Computed values

DFT-PBE run on thallium gallium selenide TlGaSe₂ [I4/mcm], (100) surface plane, film 7.8 angstroms in thickness finished: electron affinity = 4.82 eV
PBE+D3(BJ) run on GeSi₂N₄ [P2₁/m], (010) surface plane, film 5.9 angstroms in thickness finished: electron affinity = 4.41 eV
HSE06@PBE run on BiSbTe₃, neutral Bi-on-Sb antisite defect (Bi_Sb) in a sheet, supercell size: 20 atoms finished: electron affinity = 4.21 eV
WC run on BiSnSbTe₄ [R3m], 2D sheet, layer count 2 (remark: doubtful) finished: electron affinity = 4.31 eV
DFT (LDA) run on Si₃H, 2D sheet, Cl substituted for the outermost H atoms finished: electron affinity = 5.05 eV
r²SCAN+D3(BJ) run on tetradymite (Bi₂Te₂S) [R3̄m], 2D sheet, layer count 2 finished: electron affinity = 4.50 eV
PBE+D3(BJ) run on Sb₂Te₃ [Pnma], 2D sheet, layer count 2 finished: electron affinity = 4.06 eV
optB88-vdW run on nickel niobium oxide NiNbO₄ [P2/c], (001) surface plane, film 5.0 angstroms in thickness finished: electron affinity = 6.47 eV
DFT (LDA) run on indium gallium arsenide InGa₄As₅ [Imm2], (100) surface plane, film 4.1 angstroms in thickness finished: electron affinity = 3.73 eV
HSE03 run on magnesium zinc chloride MgZnCl₄, 2D sheet finished: electron affinity = 2.71 eV
PW91 run on HfSSe, neutral vacancy on the Hf sublattice (V_Hf) in a sheet, supercell size: 36 atoms finished: electron affinity = 6.23 eV
optB88-vdW run on rhombohedral Sb₂Se₃, 2D sheet, 1-layer finished: electron affinity = 5.03 eV; vs measured: Sb2Se3 (Pnma): electron affinity 4.15 eV